DFT results

Q: What does vdW-DF give for Mg2Ti3In [Amm2] (remark: doubtful: it includes the strain energy of another functional's geometry)?
A: The energy of mixing ΔE_mix (reference states: Ti5In and Mg5In, both in space group Amm2) is 119.8 meV atom⁻¹.